Computed values

When Be2GeSiAs4 [I-4, #82] is calculated with r²SCAN, the Be RMS displacement per axis at 298 K is 0.092 Å, the Ge RMS displacement per axis at 298 K is 0.079 Å, the Si RMS displacement per axis at 298 K is 0.078 Å and the As RMS displacement per axis at 298 K is 0.077 Å.